Computed values

With r²SCAN, we obtain for an O atom (bonded to 2 Ga and 1 Zn; 3.20 Å from the defect) at an O vacancy (charge 0; the missing O was bonded to 3 Ga; nearest metals Ga at 1.4 Å, Ga at 2.2 Å, Ga at 2.8 Å, Zn at 3.3 Å and Ga at 3.3 Å) in amorphous ternary oxide containing gallium and zinc in a mole ratio of 2 to 1 (remark: not checked against measurements; a learned potential made the glass; with the core hole its sign may differ) an initial-state O 1s core-level binding energy shift relative to the O average in the defect-free film of -0.24 eV and an O 1s BE shift (initial state only, same atom, defective minus pristine) of -0.11 eV.

With r²SCAN, we obtain for an O atom (bonded to 1 In, 2 Ga and 1 Zn; 3.97 Å from the defect) at interstitial H (charge +1; as a hydroxyl; nearest metals In at 2.5 Å, Zn at 2.5 Å, In at 2.6 Å, In at 2.8 Å and In at 3.0 Å) in a-InGaZnO (In:Ga:Zn = 4:1:1) (remark: not checked against measurements; a learned potential made the glass; without the cell's charged background, about 0.2 eV higher per unit of positive charge; with the core hole its sign may differ) an initial-state O 1s core-level binding energy shift relative to the O average in the defect-free film of 0.07 eV and an O 1s BE shift (initial state only, same atom, defective minus pristine) of 0.11 eV.

Calculations on an O atom (bonded to 1 In, 1 Ga and 1 Zn; 3.97 Å from the defect) at interstitial H (charge +1; as a hydroxyl; nearest metals Zn at 2.5 Å, In at 2.5 Å, Ga at 2.7 Å, In at 2.7 Å and In at 2.9 Å) in amorphous In-Ga-Zn oxide (In:Ga:Zn = 2:1:1) with r²SCAN (remark: not checked against measurements; a learned potential made the glass; includes a lasting rearrangement of the glass; without the cell's charged background, about 0.2 eV higher per unit of positive charge; with the core hole its sign may differ) yield an initial-state O 1s core-level binding energy shift relative to the O average in the defect-free film of -0.12 eV and an O 1s BE shift (initial state only, same atom, defective minus pristine) of 0.00 eV.

With r²SCAN, we obtain for an O atom (bonded to 1 In and 2 Ga; 3.97 Å from the defect) at an O vacancy (charge +2; the missing O was bonded to 3 Ga; nearest metals Ga at 1.9 Å, Ga at 2.2 Å, Ga at 2.8 Å, Ga at 3.0 Å and Ga at 3.3 Å) in amorphous ternary oxide containing indium and gallium in a mole ratio of 1 to 5 (remark: not checked against measurements; a learned potential made the glass; includes a lasting rearrangement of the glass; without the cell's charged background, about 0.2 eV higher per unit of positive charge; with the core hole its sign may differ) an initial-state O 1s core-level binding energy shift relative to the O average in the defect-free film of -0.30 eV and an O 1s BE shift (initial state only, same atom, defective minus pristine) of -0.18 eV.

With r²SCAN, we obtain for an O atom (bonded to 3 In and 1 Zn; 2.67 Å from the defect) at an O vacancy holding two H (charge +2; as one H on metal and a hydroxyl; the missing O was bonded to 3 In and 1 Zn; nearest metals In at 2.1 Å, In at 2.1 Å, Zn at 2.5 Å, In at 2.6 Å and Zn at 3.2 Å) in a-InGaZnO (In:Ga:Zn = 2:1:3) (remark: not checked against measurements; a learned potential made the glass; without the cell's charged background, about 0.2 eV higher per unit of positive charge; with the core hole its sign may differ) an initial-state O 1s core-level binding energy shift relative to the O average in the defect-free film of 0.55 eV and an O 1s BE shift (initial state only, same atom, defective minus pristine) of 0.53 eV.

Calculations on an O atom (bonded to 2 In and 2 Zn; to 3 In and 2 Zn without the defect; 2.98 Å from the defect) at an O vacancy (charge 0; the missing O was bonded to 3 In; nearest metals In at 1.7 Å, In at 2.3 Å, In at 2.5 Å, In at 3.0 Å and In at 3.2 Å) in amorphous ternary oxide containing indium and zinc in a mole ratio of 2 to 1 with r²SCAN (remark: not checked against measurements; a learned potential made the glass; the structure isn't a minimum in HSE06; with the core hole its sign may differ) yield an initial-state O 1s core-level binding energy shift relative to the O average in the defect-free film of -0.03 eV and an O 1s BE shift (initial state only, same atom, defective minus pristine) of -0.25 eV.

With r²SCAN, we obtain for an O atom (bonded to 2 In and 1 Ga; 2.70 Å from the defect) at interstitial H (charge -1; as H on metal; nearest metals Ga at 1.6 Å, Zn at 1.8 Å, Ga at 2.8 Å, Ga at 2.9 Å and In at 3.1 Å) in amorphous In-Ga-Zn oxide (In:Ga:Zn = 1:4:1) (remark: not checked against measurements; a learned potential made the glass; usually not the lowest form at this charge; includes a lasting rearrangement of the glass; without the cell's charged background, about 0.2 eV higher per unit of positive charge; with the core hole its sign may differ) an initial-state O 1s core-level binding energy shift relative to the O average in the defect-free film of -0.11 eV and an O 1s BE shift (initial state only, same atom, defective minus pristine) of -0.34 eV.

Calculations on an O atom (bonded to 1 In, 1 Ga and 2 Zn; 2.87 Å from the defect) at an O vacancy holding two H (charge +2; as one H on metal and a hydroxyl; the missing O was bonded to 1 In and 2 Ga; nearest metals Ga at 1.9 Å, In at 2.1 Å, Ga at 2.5 Å, In at 3.1 Å and Ga at 3.5 Å) in a-InGaZnO (In:Ga:Zn = 2:3:1) with r²SCAN (remark: not checked against measurements; a learned potential made the glass; without the cell's charged background, about 0.2 eV higher per unit of positive charge; with the core hole its sign may differ) yield an initial-state O 1s core-level binding energy shift relative to the O average in the defect-free film of -0.34 eV and an O 1s BE shift (initial state only, same atom, defective minus pristine) of 0.00 eV.

Calculations on an O atom (neighbours Zn at 1.94 Å (which has 3 O), Zn at 1.97 Å (4 O), Zn at 1.99 Å (3 O), Zn at 2.03 Å (4 O); 2.61 Å from the defect) at an O vacancy (charge 0; the missing O was bonded to 2 In and 2 Zn; nearest metals In at 1.7 Å, Zn at 1.7 Å, In at 2.4 Å, Zn at 2.7 Å and Zn at 3.1 Å) in amorphous In-Ga-Zn oxide (In:Ga:Zn = 5:1:6) with r²SCAN (remark: not checked against measurements; a learned potential made the glass; with the core hole its sign may differ) yield an initial-state O 1s core-level binding energy shift relative to the O average in the defect-free film of 0.52 eV and an O 1s BE shift (initial state only, same atom, defective minus pristine) of 0.49 eV.

With r²SCAN, we obtain for an O atom (bonded to 1 In, 2 Ga and 1 Zn; 3.35 Å from the defect) at an O vacancy holding two H (charge +2; as one H on metal and a hydroxyl; the missing O was bonded to 2 In, 1 Ga and 1 Zn; nearest metals Zn at 2.0 Å, In at 2.2 Å, In at 2.3 Å, Ga at 2.5 Å and In at 3.4 Å) in a-InGaZnO (In:Ga:Zn = 1:2:1) (remark: not checked against measurements; a learned potential made the glass; without the cell's charged background, about 0.2 eV higher per unit of positive charge; with the core hole its sign may differ) an initial-state O 1s core-level binding energy shift relative to the O average in the defect-free film of 0.12 eV and an O 1s BE shift (initial state only, same atom, defective minus pristine) of 0.03 eV.

Calculations on an O atom (bonded to 3 Ga; 3.53 Å from the defect) (the lower in shift of 2 such) at interstitial H (charge -1; as a hydroxyl; nearest metals Ga at 2.4 Å, Ga at 2.6 Å, Ga at 2.7 Å, Zn at 3.0 Å and Ga at 3.2 Å) in amorphous ternary oxide containing gallium and zinc in a mole ratio of 5 to 1 with r²SCAN (remark: not checked against measurements; a learned potential made the glass; metals trap two of the electrons; without the cell's charged background, about 0.2 eV higher per unit of positive charge; with the core hole its sign may differ) yield an initial-state O 1s core-level binding energy shift relative to the O average in the defect-free film of -0.41 eV and an O 1s BE shift (initial state only, same atom, defective minus pristine) of -0.19 eV.

With r²SCAN, we obtain for an O atom (bonded to 2 In and 2 Zn; 2.55 Å from the defect) (the lower in shift of 2 such) at an O vacancy with one H 3.0 Å away (charge -1; as H on metal; the missing O was bonded to 1 Ga and 2 Zn; the metals nearest to the vacant site are Ga at 1.6 Å, Zn at 1.7 Å, Zn at 2.0 Å, Zn at 3.0 Å and Zn at 3.2 Å) in a-InGaZnO (In:Ga:Zn = 5:1:3) (remark: not checked against measurements; a learned potential made the glass; it may ionize in a larger cell; metals trap two of the electrons, and in HSE06 such forms are almost never as stable as charge +1; without the cell's charged background, about 0.2 eV higher per unit of positive charge; with the core hole its sign may differ) an initial-state O 1s core-level binding energy shift relative to the O average in the defect-free film of -0.31 eV and an O 1s BE shift (initial state only, same atom, defective minus pristine) of -0.12 eV.

Calculations on an O atom (bonded to 1 In and 3 Zn; 2.96 Å from the defect) at an O vacancy (charge +2; the missing O was bonded to 4 In; nearest metals In at 2.3 Å, In at 2.5 Å, In at 2.7 Å, In at 2.8 Å and Zn at 3.1 Å) in amorphous ternary oxide containing indium and zinc in a mole ratio of 1 to 1 with r²SCAN (remark: not checked against measurements; a learned potential made the glass; includes a lasting rearrangement of the glass; without the cell's charged background, about 0.2 eV higher per unit of positive charge; with the core hole its sign may differ) yield an initial-state O 1s core-level binding energy shift relative to the O average in the defect-free film of 0.50 eV and an O 1s BE shift (initial state only, same atom, defective minus pristine) of 0.05 eV.

Calculations on an O atom (bonded to 1 In and 2 Ga; 2.34 Å from the defect) at interstitial H (charge -1; as H on metal; nearest metals Ga at 1.7 Å, In at 1.9 Å, Zn at 2.8 Å, Zn at 2.9 Å and Zn at 3.2 Å) in a-InGaZnO (In:Ga:Zn = 1:1:2) with r²SCAN (remark: not checked against measurements; a learned potential made the glass; usually not the lowest form at this charge; without the cell's charged background, about 0.2 eV higher per unit of positive charge; with the core hole its sign may differ) yield an initial-state O 1s core-level binding energy shift relative to the O average in the defect-free film of -0.03 eV and an O 1s BE shift (initial state only, same atom, defective minus pristine) of -0.49 eV.

Calculations on an O atom (bonded to 4 Zn; 3.84 Å from the defect) at an O vacancy with one H 3.8 Å away (charge -1; as H on metal; the missing O was bonded to 2 Ga and 1 Zn; the metals nearest to the vacant site are Zn at 1.7 Å, Ga at 1.8 Å, Zn at 2.1 Å, Zn at 2.4 Å and Zn at 2.8 Å) in amorphous Ga-Zn oxide (Ga:Zn = 1:2) with r²SCAN (remark: not checked against measurements; a learned potential made the glass; metals trap two of the electrons, and in HSE06 such forms are almost never as stable as charge +1; without the cell's charged background, about 0.2 eV higher per unit of positive charge; with the core hole its sign may differ) yield an initial-state O 1s core-level binding energy shift relative to the O average in the defect-free film of 0.03 eV and an O 1s BE shift (initial state only, same atom, defective minus pristine) of -0.07 eV.

With r²SCAN, we obtain for an O atom (bonded to 1 In and 3 Ga; 2.52 Å from the defect) at an O vacancy holding one H (charge +1; as H on metal; the missing O was bonded to 1 In and 2 Ga; nearest metals Ga at 1.9 Å, In at 2.3 Å, Ga at 2.5 Å, Ga at 2.8 Å and Ga at 3.5 Å) in amorphous In-Ga oxide (In:Ga = 1:2) (remark: not checked against measurements; a learned potential made the glass; without the cell's charged background, about 0.2 eV higher per unit of positive charge; with the core hole its sign may differ) an initial-state O 1s core-level binding energy shift relative to the O average in the defect-free film of 0.22 eV and an O 1s BE shift (initial state only, same atom, defective minus pristine) of 0.16 eV.

With r²SCAN, we obtain for an O atom (bonded to 3 In; 2.86 Å from the defect) at interstitial H (charge -1; as a hydroxyl; nearest metals In at 2.6 Å, In at 2.6 Å, In at 2.7 Å, Zn at 2.9 Å and In at 2.9 Å) in amorphous ternary oxide containing indium and zinc in a mole ratio of 5 to 1 (remark: not checked against measurements; a learned potential made the glass; it may ionize in a larger cell; metals trap two of the electrons, and in HSE06 such forms are almost never as stable as charge +1; includes a lasting rearrangement of the glass; without the cell's charged background, about 0.2 eV higher per unit of positive charge; with the core hole its sign may differ) an initial-state O 1s core-level binding energy shift relative to the O average in the defect-free film of -0.08 eV and an O 1s BE shift (initial state only, same atom, defective minus pristine) of -0.24 eV.

Calculations on an O atom (bonded to 4 Zn; 3.93 Å from the defect) at interstitial H (charge -1; as a hydroxyl; nearest metals Zn at 2.3 Å, Zn at 2.4 Å, Zn at 2.5 Å, Ga at 2.5 Å and Zn at 2.7 Å) in amorphous Ga-Zn oxide (Ga:Zn = 1:5) with r²SCAN (remark: not checked against measurements; a learned potential made the glass; metals trap two of the electrons, and in HSE06 such forms are almost never as stable as charge +1; includes a lasting rearrangement of the glass; without the cell's charged background, about 0.2 eV higher per unit of positive charge; with the core hole its sign may differ) yield an initial-state O 1s core-level binding energy shift relative to the O average in the defect-free film of -0.05 eV and an O 1s BE shift (initial state only, same atom, defective minus pristine) of 0.02 eV.

Calculations on an O atom (bonded to 3 Ga; 3.54 Å from the defect) at an O vacancy holding one H (charge -1; as H on metal; the missing O was bonded to 3 Ga; nearest metals Ga at 1.4 Å, Ga at 1.7 Å, Ga at 2.1 Å, Ga at 3.1 Å and Ga at 3.5 Å) in glassy Ga2O3 with r²SCAN (remark: not checked against measurements; a learned potential made the glass; metals trap two of the electrons; without the cell's charged background, about 0.2 eV higher per unit of positive charge; with the core hole its sign may differ) yield an initial-state O 1s core-level binding energy shift relative to the O average in the defect-free film of -0.39 eV and an O 1s BE shift (initial state only, same atom, defective minus pristine) of -0.09 eV.

Calculations on an O atom (bonded to 3 In; 2.59 Å from the defect) at interstitial H (charge -1; as H on metal; nearest metals In at 1.9 Å, In at 1.9 Å, Zn at 2.3 Å, In at 2.7 Å and Ga at 3.3 Å) in a-InGaZnO (In:Ga:Zn = 3:2:1) with r²SCAN (remark: not checked against measurements; a learned potential made the glass; usually not the lowest form at this charge; without the cell's charged background, about 0.2 eV higher per unit of positive charge; with the core hole its sign may differ) yield an initial-state O 1s core-level binding energy shift relative to the O average in the defect-free film of -0.40 eV and an O 1s BE shift (initial state only, same atom, defective minus pristine) of -0.07 eV.

Calculations on an O atom (bonded to 2 In, 1 Ga and 1 Zn; 2.91 Å from the defect) at an O vacancy holding one H (charge -1; as H on metal; the missing O was bonded to 2 In and 1 Ga; nearest metals In at 1.6 Å, In at 2.1 Å, Ga at 2.4 Å, Zn at 3.6 Å and In at 3.9 Å) in a-InGaZnO (In:Ga:Zn = 10:1:1) with r²SCAN (remark: not checked against measurements; a learned potential made the glass; it may ionize in a larger cell; metals trap two of the electrons, and in HSE06 such forms are almost never as stable as charge +1; without the cell's charged background, about 0.2 eV higher per unit of positive charge; with the core hole its sign may differ) yield an initial-state O 1s core-level binding energy shift relative to the O average in the defect-free film of 0.34 eV and an O 1s BE shift (initial state only, same atom, defective minus pristine) of -0.25 eV.

Calculations on an O atom (bonded to 2 Ga and 1 Zn; to 2 Ga and 2 Zn without the defect; 2.92 Å from the defect) at an O vacancy with one H 3.7 Å away (charge -1; as H on metal; the missing O was bonded to 1 Ga and 3 Zn; the metals nearest to the vacant site are Ga at 1.3 Å, Ga at 1.7 Å, Zn at 2.3 Å, Zn at 3.3 Å and Zn at 3.4 Å) in a-InGaZnO (In:Ga:Zn = 1:3:6) with r²SCAN (remark: not checked against measurements; a learned potential made the glass; metals trap two of the electrons, and in HSE06 such forms are almost never as stable as charge +1; without the cell's charged background, about 0.2 eV higher per unit of positive charge; with the core hole its sign may differ) yield an initial-state O 1s core-level binding energy shift relative to the O average in the defect-free film of 0.14 eV and an O 1s BE shift (initial state only, same atom, defective minus pristine) of -0.34 eV.

With r²SCAN, we obtain for an O atom (bonded to 3 In; 3.44 Å from the defect) at an O vacancy (charge +2; the missing O was bonded to 3 In; nearest metals In at 2.2 Å, In at 2.4 Å, In at 2.6 Å, In at 3.0 Å and In at 3.4 Å) in amorphous In2O3 (remark: not checked against measurements; a learned potential made the glass; without the cell's charged background, about 0.2 eV higher per unit of positive charge; with the core hole its sign may differ) an initial-state O 1s core-level binding energy shift relative to the O average in the defect-free film of -0.25 eV and an O 1s BE shift (initial state only, same atom, defective minus pristine) of -0.02 eV.

With r²SCAN, we obtain for an O atom (bonded to 1 In, 1 Ga and 2 Zn; 3.64 Å from the defect) at an O vacancy with one H 2.3 Å away (charge +1; as H on metal; the missing O was bonded to 1 In, 1 Ga and 2 Zn; the metals nearest to the vacant site are Ga at 2.0 Å, Zn at 2.2 Å, Zn at 2.4 Å, In at 3.0 Å and Ga at 3.1 Å) in glassy InGaZnO4 (remark: not checked against measurements; a learned potential made the glass; without the cell's charged background, about 0.2 eV higher per unit of positive charge; with the core hole its sign may differ) an initial-state O 1s core-level binding energy shift relative to the O average in the defect-free film of 0.04 eV and an O 1s BE shift (initial state only, same atom, defective minus pristine) of 0.02 eV.

Calculations on an O atom (bonded to 2 In and 1 Ga; 3.68 Å from the defect) at an O vacancy (charge +2; the missing O was bonded to 2 In and 1 Ga; nearest metals Ga at 2.0 Å, In at 2.5 Å, In at 3.0 Å, In at 3.2 Å and Ga at 3.4 Å) in amorphous In-Ga oxide (In:Ga = 3:1) with r²SCAN (remark: not checked against measurements; a learned potential made the glass; includes a lasting rearrangement of the glass; without the cell's charged background, about 0.2 eV higher per unit of positive charge; with the core hole its sign may differ) yield an initial-state O 1s core-level binding energy shift relative to the O average in the defect-free film of -0.04 eV and an O 1s BE shift (initial state only, same atom, defective minus pristine) of 0.04 eV.

Calculations on an O atom (bonded to 3 In; 3.38 Å from the defect) at interstitial H (charge -1; as a hydroxyl; nearest metals In at 2.1 Å, In at 2.4 Å, In at 2.4 Å, In at 2.7 Å and In at 2.8 Å) in amorphous ternary oxide containing indium and gallium in a mole ratio of 2 to 1 with r²SCAN (remark: not checked against measurements; a learned potential made the glass; the structure isn't a minimum in HSE06; it may ionize in a larger cell; metals trap two of the electrons, and in HSE06 such forms are almost never as stable as charge +1; without the cell's charged background, about 0.2 eV higher per unit of positive charge; with the core hole its sign may differ) yield an initial-state O 1s core-level binding energy shift relative to the O average in the defect-free film of -0.74 eV and an O 1s BE shift (initial state only, same atom, defective minus pristine) of -0.05 eV.

Calculations on an O atom (bonded to 2 In, 1 Ga and 1 Zn; 3.41 Å from the defect) at two interstitial H from a split H2 (charge 0; as one H on metal and a hydroxyl; the metals nearest to either H are Zn at 1.6 Å, Zn at 1.9 Å, Ga at 2.3 Å, Zn at 2.5 Å and In at 2.7 Å) in a-InGaZnO (In:Ga:Zn = 3:1:2) with r²SCAN (remark: not checked against measurements; a learned potential made the glass; includes a lasting rearrangement of the glass; with the core hole its sign may differ) yield an initial-state O 1s core-level binding energy shift relative to the O average in the defect-free film of -0.18 eV and an O 1s BE shift (initial state only, same atom, defective minus pristine) of -0.28 eV.